Computed values

compound	space group	case	method	quantum efficiency at 470 nm [%]	saturation current density [A/cm²]
MgCdSn2P4	I-4	wavelength: 470, thickness: 500, diameter: 20, bias: 1.2, gap: HSE06, bands: semilocal	a photodiode's simulation (drift-diffusion, with HSE06's gap and AMSET on r²SCAN's bands)	100	9762.3